Calculated properties

the intermediate in the aqueous cleavage of the Si-Ge bond of Si(OH)-Ge at a corner of a ten-atom cage cut from silicon and capped with H, as on a (111) face, with Si elsewhere (a cluster model of SiGe) by water (3 further explicit waters, in pure water, direct path with no adduct; at this point: with the bond broken and a new group on the center) was studied in ωB97M-V/SMD//B3LYP-D4, where its Wiberg bond order between the central Si and the leaving Ge equals 0.20, its IAO partial charge of the central Si equals 1.00 e and its charge of the departing Ge atom in the intrinsic atomic orbital basis equals -0.37 e.

One He atom in Y<sub>2</sub>O<sub>3</sub> (amorphous) (at one cell's bottleneck, in a ring of 3 Y and 3 O atoms, centred 1.77 Å from the nearest atom of the undisturbed glass, closest contact He to O 2.06 Å) was studied in r²SCAN+rVV10 (remark: a learned potential made the glass; bonds of the glass change; counted from a lower form of the glass), where its diffusion jump length λ equals 4.5 Å, its greatest start-to-end displacement of an atom of the glass matrix in the activated hop equals 0.2 Å, its single-hop migration barrier from the shallower site (coarser settings) equals 1.15 eV and its saddle-point energy of that single hop relative to its lower-energy endpoint (lower-precision settings) equals 1.38 eV.

Within PBEsol on HSE06 geometries, a Be–Fe defect pair (Be<sub>Ga</sub>–Fe<sub>Ga</sub>) in beta-Ga<sub>2</sub>O<sub>3</sub> (charge -1, spin 5/2, on the Ga site with 4 O at a mean 1.84 Å and the Ga site with 6 O at a mean 2.00 Å, about C1 symmetry, nucleus: Fe with 6 O at 1.91 to 2.26 Å, part of the defect and with the most spin) is found to have a spin density integrated over the atom's Voronoi cell of 4.033 electrons.

SiHCl<sub>2</sub> on CoSi(100) with mixed Co/Si termination and an iPr-amd precoverage of 1.3 per nm² (1.56 nm² cell, iPr-amd: N,N'-diisopropylacetamidinate) was studied in r²SCAN+rVV10//rev-vdW-DF2 (remark: the same calculation in rev-vdW-DF2 missed its lab check on clean surfaces; the slab's lower magnetic state isn't used; the clean surface's cell may differ in width), where its ΔΔE_ads vs. clean surface (positive = weaker binding) equals -0.26 eV.

Within ωB97M-V/SMD//B3LYP-D4, the intermediate in the aqueous cleavage of the Si-O bond of Si(OH)3-OSi(CH3)3 (a cluster model of a silylated oxide or low-k film) by F⁻ (3 further explicit waters, etchant at 1 mol/L, associative path; at this point: adduct) is found to have a Wiberg bond order between the central Si and the leaving O of 0.55, an IAO partial charge of the central Si of 1.90 e, a charge of the departing O atom in the intrinsic atomic orbital basis of -1.01 e and a Wiberg bond index of the newly formed Si–F bond of 0.47.

Within rev-vdW-DF2, adsorbed ScCl<sub>3</sub> on Al<sub>3</sub>Sc(111) (mixed Al/Sc termination, C<sub>2</sub>H<sub>5</sub> precoverage 5.2 nm⁻²) (periodic surface cell of 1.16 square nanometres) is found to have a d<sub>max</sub>(Sc-Cl) within the adsorbate of 2.33 Å.

N<sub>2</sub>O* → N<sub>2</sub>* + O* on Mo(110) already carrying 2.7 × 10¹⁴ CH<sub>2</sub>CHCH<sub>2</sub>/cm² (periodic surface cell of 1.12 square nanometres) was studied in harmonic transition-state theory on RPBE//rev-vdW-DF2 (remark: an adsorbed state may be short-lived; it may split as it lands), where its log10(k<sub>1</sub>/s⁻¹), forward step, T = 200 °C equals 12.8, its log10(k<sub>1</sub>/s⁻¹), forward step, T = 300 °C equals 12.8 and its log10(k<sub>1</sub>/s⁻¹), forward step, T = 400 °C equals 12.8.

An Al–B defect pair (Al<sub>Si</sub>–B<sub>Si</sub>) in β-Si<sub>3</sub>N<sub>4</sub> (space group P6<sub>3</sub>/m) (charge -1, spin 1/2, about Cs symmetry, nucleus: Si with 4 N at 1.73 to 1.74 Å, 3.39 Å from the atom with the most spin, mean of 2 alike) was studied in PBEsol on HSE06 geometries, where its spin density integrated over the atom's Voronoi cell equals 0.001 electrons.

the gas-phase reaction InH<sub>2</sub>Cl + H<sub>2</sub> → InH<sub>3</sub> + HCl was studied in transition-state theory with Eckart tunneling on r²SCAN-D4//ωB97X-D3(BJ) (remark: the same calculation in ωB97M-V missed its lab check on rates), where its log10 of the high-pressure-limit rate constant (cm³ molecule⁻¹ s⁻¹) at 100 °C equals -26.9, its log10 of the high-pressure-limit rate constant (cm³ molecule⁻¹ s⁻¹) at 200 °C equals -23.6, its log10 of the high-pressure-limit rate constant (cm³ molecule⁻¹ s⁻¹) at 300 °C equals -21.5 and its log10 of the high-pressure-limit rate constant (cm³ molecule⁻¹ s⁻¹) at 400 °C equals -20.0.

A Cl atom (bonded to Ta, and to Hf of the surface; Cl-Ta 2.41 Å, Cl-surface Hf 2.79 Å) of intact adsorbed TaCl5 on HfO<sub>2</sub>(001) (monoclinic, clean surface) (adsorbed at a surface density of 0.95 × 10¹⁴ per cm²) was studied in r²SCAN ΔSCF on r²SCAN+rVV10 geometries (remark: not checked against measurements; the surface is metastable, as it has a lower form; at best metastable, as a reacted form is lower), where its Cl 2p3/2 chemical shift referenced to gas-phase TaCl<sub>5</sub>, mean of 5 Cl bonded to Ta equals -0.73 eV, its initial-state term of the Cl 2p3/2 core-level binding-energy shift relative to Cl with an Ta neighbour in gaseous TaCl<sub>5</sub>, averaged over 5 such atoms equals 0.42 eV and its screening-induced part of the Cl 2p3/2 core-level shift relative to the average of 5 Cl atoms bonded to Ta in free TaCl<sub>5</sub> molecules equals -1.15 eV.

Within r²SCAN+rVV10, polar orthorhombic (Pca21) ZrO<sub>2</sub> with Na on 6.25% of the cation sites and compensating vacancies on 4.69% of the O sites (zero stress, one Zr<sub>30</sub>Na<sub>2</sub>O<sub>61</sub> SQS supercell, coherent switching path through the t-phase) (remark: not checked against measurements; the tetragonal structure is distorted; the reversed state isn't stable) is found to have an E<sub>b</sub> to reach the tetragonal phase of 16.1 meV per formula unit.

Ar trapped at a vacancy of Ta in TaC (space group Fm-3m) (Ar next to 6 C and 12 Ta) was studied in PBEsol on rescaled r²SCAN geometries (remark: not checked against measurements; the small cell strains the interstitial, raising its energy), where its interstitial Ar–vacancy binding energy without zero-point correction (positive = attractive) equals 6.35 eV and its zero-point-corrected vacancy binding energy E<sub>bind</sub> of interstitial Ar (ZPE from r2SCAN, positive when binding is favorable) equals 6.35 eV.

Within HSE06 hybrid DFT, La on Al's site next to interstitial Cu in alpha-Al2O3 (space group R-3c) (charge +3, spin 1, about C1 symmetry, nucleus: La with 9 O at 2.12 to 2.89 Å, part of the defect, 4.09 Å from the atom with the most spin) is found to have a spin density integrated over the atom's Voronoi cell of 0.003 electrons and a p-projected spin magnetization within the atom's PAW sphere of 0.002 electrons.

Within optB88-vdW//rev-vdW-DF2, the reaction SiH3Cl* → SiH2Cl* + H* on Si-terminated PtSi(011) (axes b < a < c) precovered with 3.8 CH2CHCH2 per nm² (1.58 nm² cell) (remark: the same calculation in rev-vdW-DF2 missed its lab check on clean surfaces' barriers) is found to have a barrier height from the adsorbed reactant to the transition state of 0.70 eV, an E<sub>a</sub> of the reverse step, with the products adsorbed apart as the reference of 1.37 eV and an apparent activation energy relative to the gas-phase reactant of 0.22 eV.

gaseous In(CH2Ph)Cl2 (name: (benzyl)dichloroindium) was studied in G0W0@ωB97X-D3(BJ)//ωB97X-D3(BJ) (remark: not checked against measurements), where its electron binding energy of occupied level 14, numbered downward from the highest with degenerate levels taken together equals 15.9 eV, its electron binding energy of occupied level 15, numbered downward from the highest with degenerate levels taken together equals 17.4 eV, its electron binding energy of occupied level 16, numbered downward from the highest with degenerate levels taken together equals 19.4 eV, its electron binding energy of occupied level 17, numbered downward from the highest with degenerate levels taken together equals 20.0 eV, its electron binding energy of occupied level 18, numbered downward from the highest with degenerate levels taken together equals 22.0 eV and its electron binding energy of occupied level 19, numbered downward from the highest with degenerate levels taken together equals 23.6 eV.

Within DD-PBE0 on HSE06 geometries, a Mn–Li defect pair (Mn<sub>Ga</sub>–Li<sub>i</sub>) in wurtzite GaN (space group P6<sub>3</sub>mc) (charge 0, spin 5/2, about Cs symmetry, nucleus: Ga with 4 N at 1.91 to 1.97 Å, 3.04 Å from the atom with the most spin) (remark: the sign means little, as η is near 1) is found to have a ⁶⁹Ga quadrupolar coupling constant C<sub>Q</sub> of -6.39 MHz.